First-principles data

Calculations on an interstitial Fe atom (Fe_{i}) in wurtzite GaN (space group P6_3mc) (charge +3, spin 5/2, about C3v symmetry, nucleus: Ga with 4 N at 1.88 to 2.06 Å and 1 Fe at 2.54 Å, 2.54 Å from the atom with the most spin, mean of 3 alike) with HSE (remark: the isotropic part lacks core polarization) yield a gallium-69 hyperfine parameter along the principal axis of weakest coupling of -6.89 MHz, a ⁶⁹Ga A-tensor eigenvalue of intermediate magnitude of -6.98 MHz and a ⁶⁹Ga A-tensor eigenvalue of largest magnitude of -8.51 MHz.